## Sc2Ni6B (Fm-3m), +2.4% uniaxial strain along [110]
HSE12s results
theoretical electronic band gap: 0.00 eV

## VNi2Te6 (C2/m), at 6 GPa
r2SCAN+D3(BJ) results
theoretical electronic band gap: 0.00 eV

## Y2CoPdC (No. 123), -1% biaxial strain in the (001) plane
PBEsol results
theoretical electronic band gap: 0.00 eV

## FeAu4Cu3 (No. 47)
HISS results
remark: doubtful: it relaxed to a cell whose proportions differ from the given one's by over 8%
theoretical electronic band gap: 0.00 eV

## TiMnIr (No. 74), on the lattice of ZrMnIr
PBEsol+DMFT results
theoretical electronic band gap: 0.00 eV

## YSO (No. 8), Cm order with 82% unlike pairs
HSE06 results
theoretical electronic band gap: 3.66 eV

## Sn2Sb2O7 (C2/m)
optB88-vdW results
theoretical electronic band gap: 0.00 eV

## Cs2KRhF6 (No. 225)
HSE06 results
theoretical electronic band gap: 4.66 eV

## Be4CdTe5 (No. 156)
DD-PBE0 results
theoretical electronic band gap: 1.69 eV

## 4H-zinc sulfide (No. 186)
PBE0 results
theoretical electronic band gap: 3.93 eV
observed: band gap 3.85 eV (4H)

## Mn2SnSe4 (No. 121)
PBEsol results
theoretical electronic band gap: 0.60 eV

## InBiSb2S3Te3 (No. 8), Cm order with 67% unlike pairs
vdW-DF3-opt1 results
theoretical electronic band gap: 0.37 eV